Calculated properties

zirconium dioxide (P2_1/c, #14), baddeleyite, a < b < c, β = 99°, uniaxial tensile stress along [010]
functional: HSE06 on r2SCAN geometries
remark: on a coarse k-mesh that may miss the band edges
band gap at the r2SCAN maximum stress: 4.88 eV

amorphous HfO2/amorphous InGa3Zn2O8 heterostructure, O atom (bonded to 1 Ga at 1.82 Å and 2 Zn at 1.84 to 1.93 Å; 4.4 Å from the defect's centre; 1.3 Å into the amorphous InGa3Zn2O8 from the interface) at an O vacancy with added N (charge -1; 1.0 Å into the amorphous HfO2 from the interface) in a stack
functional: r2SCAN ΔSCF on HSE06 geometries
remark: atoms' shifts narrowly missed their lab check; one small model of the interface
O 1s CLS vs. the same atom with the defect absent: -0.12 eV

TiN/o-ZrO2/TiN stack in short circuit ((001)-oriented Pca2_1 film, Ti-terminated (111) electrodes), 8 cation planes thick, rock-salt TiN strained to fit the film, abrupt single-domain model, polarization counted from cubic fluorite, with 1 O removed for each outermost cation at its top interface, at the top electrode
functional: PBEsol on r2SCAN+rVV10 geometries
remark: the same calculation in r2SCAN+rVV10 missed its lab check; a band edge is near the Fermi level in r2SCAN+rVV10, so carriers may spill into the film; electrons in the film probably pin an interface's barrier; includes any change in the interface's bonding
Δφ_Bn on switching P from pointing toward the electrode to pointing away from it: 0.77 eV

amorphous mixed oxide of indium, gallium and zinc in the atomic proportions 2:1:3, In atom (bonded to 6 O; 3.34 Å from the defect) at an O vacancy holding two H (charge +2; as one H on metal and a hydroxyl; the missing O was bonded to 3 In and 1 Zn; nearest metals In at 2.1 Å, In at 2.1 Å, Zn at 2.5 Å, In at 2.6 Å and Zn at 3.2 Å)
functional: LAK on r2SCAN geometries
remark: such values missed their lab check, which had only other elements; a learned potential made the glass
indium-115 quadrupolar coupling C_Q: -100 MHz

bare (0001) face of beta-Si3N4, Ta atom (in C10H29N5Ta; bonded to 5 N, and to N of the surface) of reacted Ta(NMe2)5 (split into C8H23N4Ta (on N and Si), H (on N) and C2H6N (on Si)), coverage = 0.67/nm2
functional: r2SCAN ΔSCF on r2SCAN+rVV10 geometries
remark: its lab check passed, but had no case like this; the surface is metastable, as it has a lower form; its calibration, in a metal, may not carry over; other products may be lower; less sure for a transition metal in a compound
binding energy E_b of the tantalum 4f7/2 level with respect to the vacuum level of the surface without adsorbates (calibrated to one measured line): 31.34 eV

clean (110) facet of RuAl, ordered monolayer of the thiol C18H38S (R-SH → RS* + ½ H2, R = octadecyl), surface density 5.32 molecules per nm², 2 in each cell
functional: r2SCAN+rVV10 on rev-vdW-DF2 geometries
remark: this kind of calculation missed its lab check; r2SCAN+rVV10's magnetism here may be an artefact; such changes were mostly too negative
work function change upon coating: -1.47 eV

Ga2O3 with an amorphous structure, Ga atom (bonded to 4 O; 2.38 Å from the defect) at an O vacancy with one H 2.4 Å away (charge -1; as H on metal; the missing O was bonded to 4 Ga; the metals nearest to the vacant site are Ga at 1.2 Å, Ga at 1.5 Å, Ga at 3.2 Å, Ga at 3.4 Å and Ga at 3.4 Å)
functional: r²SCAN
remark: not checked against measurements; a learned potential made the glass; metals trap two of the electrons; without the cell's charged background, about 0.2 eV higher per unit of positive charge; with the core hole its sign may differ
initial-state Ga 1s core-level binding energy shift relative to the Ga average in the defect-free film: -0.01 eV
change in the atom's initial-state Ga 1s binding energy on introducing the defect: -0.04 eV

the reaction IrCl(CO)3* → IrCl(CO)2* + CO* on Si-terminated IrSi(011) (axes b < a < c) precovered with 19.1 Ir per nm², 1.57 nm² cell
functional: harmonic transition-state theory on optB88-vdW//rev-vdW-DF2
remark: the same calculation in rev-vdW-DF2 missed its lab check on clean surfaces' barriers; an adsorbed state may be short-lived; it may split as it lands; may be too fast, as any rise to the separated fragments isn't counted
base-10 logarithm of the forward reaction rate constant in s⁻¹ at 200 °C: 12.0
base-10 logarithm of the forward reaction rate constant in s⁻¹ at 300 °C: 12.1
base-10 logarithm of the forward reaction rate constant in s⁻¹ at 400 °C: 12.2

Si52N56H16 supercell representing Si-rich amorphous SiN:H with 13 at% H, reaction Si-H + NH3 → Si-NH2 + H2 of one molecule with one Si-H bond, local environment of one 1.48 Å bond selected for an energetically low transition state: target Si linked to 1 H and 3 N, outgoing H to 1 Si
functional: rev-vdW-DF2 on r2SCAN+rVV10 geometries
remark: barely checked against measurements; the glass is a bond-switching model; other bonds change too; probably about 0.2 eV too low, to judge by coupled cluster on molecules; includes the molecule's move from another atom, where it may react more easily; a higher saddle may lie on the way
E_a (from the molecule's lowest state next to the bond): 1.39 eV

amorphous mixed oxide of indium, gallium and zinc in the atomic proportions 1:1:2, O atom (bonded to 1 In, 1 Ga and 2 Zn; 3.12 Å from the defect) at an O vacancy holding two H (charge +2; as one H on metal and a hydroxyl; the missing O was bonded to 2 In and 2 Zn; nearest metals Zn at 1.9 Å, In at 2.2 Å, In at 2.5 Å, Zn at 2.6 Å and Ga at 3.3 Å)
functional: r²SCAN
remark: not checked against measurements; a learned potential made the glass; without the cell's charged background, about 0.2 eV higher per unit of positive charge; with the core hole its sign may differ
initial-state O 1s core-level binding energy shift relative to the O average in the defect-free film: 0.48 eV
change in the atom's initial-state O 1s binding energy on introducing the defect: 0.40 eV

silicon carbide (P6_3mc, #186), Mo substituting for Si at the C-core basal-plane 30° Shockley partial, 4H polytype, Burgers vector 1/3⟨1-100⟩, line along ⟨11-20⟩, glide plane (0001), core structure: glide set, with its core atoms paired along the line, one defect per 12.3 Å of line
functional: r²SCAN
remark: not checked against measurements
+1/0 charge-state transition energy at the dislocation core, referenced to the bulk valence band edge: 0.81 eV
0/-1 charge-state transition energy at the dislocation core, referenced to the bulk valence band edge: 1.51 eV
bulk defect level (+2/+1) above E_v: 0.33 eV
bulk defect level (+1/0) above E_v: 0.88 eV

reaction Cu(Me-amd)* → Cu* + Me-amd* on Al-terminated θ-CuAl2(001) precovered with 21.9 Cu per nm², 1.46 nm² cell, Me-amd: N,N'-dimethylacetamidinate
functional: harmonic transition-state theory on RPBE//rev-vdW-DF2
remark: the surface itself rearranges; the layer rearranges into a lower form than its reference; an adsorbed state may be short-lived; the layer has a lower arrangement that the search missed; the barrier may be too high, as the path starts above the reactants' lowest state; counts from the reactant's rearranged layer; the top may be too high, as its layer is in a higher form than the reactant's; the layer is metastable; may be too fast, as any rise to the separated fragments isn't counted
base-10 logarithm of the forward reaction rate constant in s⁻¹ at 200 °C: 2.4
base-10 logarithm of the forward reaction rate constant in s⁻¹ at 300 °C: 4.3
base-10 logarithm of the forward reaction rate constant in s⁻¹ at 400 °C: 5.6

an extra Ru atom in hydrogenated amorphous silicon carbonitride (SiCN:H) with 21% H, charge -1, mean over cells' lowest sites
functional: r²SCAN
remark: the glass is a bond-switching model; the guest binds to a flaw of the glass in some cells
net atomic charge of Ru from Bader analysis: -0.12 e

oxygen vacancy with incorporated hydrogen near the interface between amorphous SiO2 and the amorphous InGaZnO4 beneath it, distance from interface 2 into the amorphous InGaZnO4: 3.1 Å
functional: HSE
remark: one site in one model; a lower structure may be missing; the passivant doesn't stay bonded at the defect; its depth differs with its charge; not checked against measurements
energy required to remove the H atom to a free neutral atom at fixed defect charge +2: 2.57 eV

the reaction CH3CH2I* → CH3CHI* + H* on Ir(111) precovered with 2.9 CH2CHCH2 per nm², 1.03 nm² cell
functional: harmonic transition-state theory on r2SCAN+rVV10//rev-vdW-DF2
remark: the same calculation in rev-vdW-DF2 missed its lab check on clean surfaces' barriers; the layer rearranges into a higher form than its reference, and a lower one may exist
base-10 logarithm of the forward reaction rate constant in s⁻¹ at 200 °C: 2.7
base-10 logarithm of the forward reaction rate constant in s⁻¹ at 300 °C: 4.3
base-10 logarithm of the forward reaction rate constant in s⁻¹ at 400 °C: 5.5
log₁₀(k_−1/s⁻¹), reverse step, per site with θ = 1 for each reacting adsorbate, T = 300 °C: 2.2

amorphous mixed oxide of indium, gallium and zinc in the atomic proportions 3:2:1, In atom (with a share of the trapped electrons; neighbours O at 2.10, 2.20, 2.27, 2.40 and 2.53 Å; nearest metal In at 3.00 Å; 1.9 Å from the defect) at an O vacancy (charge 0; the missing O was bonded to 3 In and 1 Ga; nearest metals In at 1.9 Å, In at 2.1 Å, In at 2.4 Å, Ga at 2.4 Å and Ga at 3.7 Å)
functional: HSE06 ΔSCF on r2SCAN geometries
remark: not checked against measurements; a learned potential made the glass; it may ionize in a larger cell
E_B(In 3d) − ⟨E_B(In 3d, defect-free film)⟩: -0.87 eV

cubic boron nitride, silicon–carbon complex (SiB–CB), charge +1, spin 1/2, about Cs symmetry, nucleus: B with 4 N at 1.54 to 1.57 Å, 2.32 Å from the atom with the most spin, mean of 2 alike
functional: PBEsol on HSE06 geometries
remark: this charge is never the stable one
isotropic hyperfine parameter a for ¹¹B: 18.2 MHz
axial part b of the boron-11 hyperfine tensor (where A∥ = a + 2b): 1.30 MHz
e²qQ/h for ¹¹B: 0.43 MHz
integrated spin magnetization in the atom's Voronoi volume: 0.022 electrons

Cu substituting for Si at the Σ9 (221)[1-10] symmetric tilt grain boundary in fluorite CoSi2, most stable site, one solute atom per 1.27 nm²
functional: r²SCAN
shortest Cu-Si distance from the solute: 2.24 Å
shortest Cu-Co distance from the solute: 2.29 Å
Bader charge of the Cu solute: -0.19 e
Cu solute Voronoi volume: 14.2 Å^3

gallium nitride, vacancy–scandium complex (VN–ScGa), minimum-energy configuration at every charge state
functional: DD-r2SCAN
remark: not checked against measurements
trace of the relaxation volume tensor for q = +1, E_F at the VBM: 3.0 Å^3
ΔV_rel (q = +1, E_F = E_C): 9.0 Å^3
dE_f/dε_∥ ((001) biaxial strain, tension positive, charge state +1, E_F = E_VBM): -130 meV/%
strain derivative of the defect formation energy for uniaxial stress along [100] (tensile strain positive), charge state +1, E_F at the VBM, minimum over defect orientations: -56 meV/%
maximum strain derivative of the defect formation energy over orientations, uniaxial tension along [100], charge state +1, Fermi level at the VBM: -19 meV/%

silicon (Fd-3m, #227), Zr substituting for Si at an undissociated screw dislocation, Burgers vector 1/2⟨110⟩, line along ⟨110⟩, core structure: glide set, reconstructed with a double period, one defect per 15.4 Å of line
functional: r²SCAN
d_NN(Zr), bulk, q = 0: 2.54 Å
q_Löwdin(Zr), bulk, defect charge 0: 0.62 e
defect-induced volume change upon relaxation in the bulk, charge 0: 6.6 Å^3

HF/HCl-driven Si-O bond-breaking step of Si(OH)2-O within the strained SiO2 model ring Si(OH)2O(SiH2O), in water, 1 M pre-complexed etchant, +3 explicit H2O, associative route
functional: r2SCAN-D4/SMD//B3LYP-D4
remark: this method missed its lab check; no saddle was found, so a constrained structure stands in for it; in ωB97M-V/SMD it lies below a neighboring minimum, so is no barrier from that side
ΔG(TS2, Si–O cleavage + H transfer) vs. separated reactants at 25 °C: -29.0 kJ mol⁻¹

the reaction HfH(NH)Cl* → HfH(NH)* + Cl* on Hf/N-terminated HfN(100)
functional: harmonic transition-state theory on RPBE//rev-vdW-DF2
base-10 logarithm of the forward reaction rate constant in s⁻¹ at 200 °C: 2.7
base-10 logarithm of the forward reaction rate constant in s⁻¹ at 300 °C: 4.5
base-10 logarithm of the forward reaction rate constant in s⁻¹ at 400 °C: 5.8
log₁₀(k_−1/s⁻¹), reverse step, per site with θ = 1 for each reacting adsorbate, T = 300 °C: 7.1

Ge(001)-(2×1):H, reaction SnH4(g) + H* → SnH3* + H2(g) (exchange with a surface group; the two bonds swap partners) at a surface Ge atom, lateral cell area of 2.56 nm²
functional: HSE06-D3(BJ)//r2SCAN+rVV10
remark: not checked against measurements
binding energy before reaction (negative if bound): -0.39 eV
reaction energy from separated reactants to separated products: -0.78 eV
energy of reaction from isolated reactants to adsorbed products, before any product desorbs: -0.81 eV
product desorption energy: 0.03 eV

Ga-Zn-O in the amorphous phase (Ga:Zn at. ratio 5:1), O atom (bonded to 2 Ga and 1 Zn; 2.86 Å from the defect) at an O vacancy holding one H (charge +1; as H on metal; the missing O was bonded to 3 Ga; nearest metals Ga at 1.9 Å, Ga at 2.0 Å, Ga at 2.1 Å, Ga at 3.0 Å and Ga at 3.5 Å)
functional: r²SCAN
remark: such values missed their lab check; a learned potential made the glass
¹⁷O quadrupolar coupling constant C_Q: 5.85 MHz
quadrupolar asymmetry parameter η_Q: 0.42

pristine tantalum (110) substrate, surface Ta atom (bonded to 10 Ta, and to Si of the adsorbate; 0.1 Å above the adsorbate-free surface's top heavy atom) beside reacted SiH3(NiPr2) (split into C6H14NSi (on Ta) and 3 × H (on Ta)), coverage = 0.81/nm2
functional: RPBE ΔSCF on r2SCAN+rVV10 geometries
remark: its lab check passed, but had no case like this; other products may be lower
Ta 4f7/2 core-level binding energy relative to E_F (calibrated against one experimental peak): 22.04 eV
tantalum 4f7/2 core-electron binding energy shift (ΔCEBE) from the same level in the substrate: 0.47 eV

near-interface carbon interstitial in Al2O3/4H-SiC(0001), 0.5 Å into a-Al2O3 from interface 2 (C-face 4H-SiC(000-1)/Al2O3), coordinated by 1 C and 3 Si in charge state +2, by 2 Al, 1 C and 1 Si in charge state -4
functional: r²SCAN
remark: one site in one model; one charge is only metastable; the glass itself may hold the carrier; includes a wider rearrangement of the stack; involves a charge that breaks a bond of the interface's own; the defect moves or rebonds away from this site; not converged with the cell's size; the same calculation in HSE06 missed its lab check
ε(-3/-4) − E_VBM, 4H-SiC: 2.77 eV

wurtzite-type Al0.75Sc0.25N with magnesium substituted on 2.08% and silicon on 2.08% of the cation sites, σ = 0, Al34Sc12SiMgN48 SQS (one configuration), homogeneous P reversal, wurtzite → h-BN-like → inverted wurtzite
functional: r2SCAN+rVV10
transition-state cell volume normalized per cation site: 21.41 Å^3
c/a ratio at the transition state: 1.294
computed band gap E_g (at the transition state): 2.4 eV

monoclinic hafnia (P2_1/c, #14), tin–tin complex (SnHf–SnHf), spin-1/2 center with charge +1 and roughly C1 symmetry
functional: HSE
summed spin population Σρ(Hf): -0.03 electrons
summed spin population Σρ(O): 1.04 electrons
summed spin population Σρ(Sn): -0.01 electrons

a-InGaZnO4 terminated by OH at an areal density of 6.9 nm⁻², band of the bend of OH bonded to Ga and In (one mode per cell) at the reacting site after the step O-H* + Si2Cl6 → O-Si(SiCl3)Cl2* + HCl (SiCl3 = trichlorosilyl), A_cell = 1.2 nm²
functional: GGA-PBEsol
remark: such values missed their lab check in r2SCAN+rVV10; one small patch, and a learned potential made the glass; the product may have lower forms
harmonic wavenumber: 961 cm^-1

isolated F adatom on a 1T-PtS2 monolayer
functional: HSE06//r2SCAN+rVV10
remark: the same calculation in r2SCAN+rVV10 missed its lab check on barriers
E_d (hopping, easiest direction): 0.894 eV

carbon (Fd-3m, #227), decohesion at a (111) layer of interstitial hydrogen atoms, 9.12 H atoms/nm² (1 per 2 primitive in-plane cells), charge-neutral supercell, cleavage plane between atomic layers 1.54 Å apart, H in the crystal prior to cleavage
functional: r²SCAN
remark: the guests' form in the crystal is probably only metastable
q_Bader(H): 0.13 e
shortest H-C interatomic distance: 1.202 Å
magnetic moment on the H atom: 0.03 Bohr magnetons
elongation along the sheet normal: 0.50 Å

wurtzite ZnO with Na on 25% of the cation sites and Al on 25% of the cation sites, stress-free, one quasi-random Zn24Na12Al12O48 cell
functional: LDA
remark: the same calculation in r2SCAN+rVV10 missed its lab check
in-plane optical dielectric constant (perpendicular to c): 3.79
optical dielectric constant along the c-axis: 3.86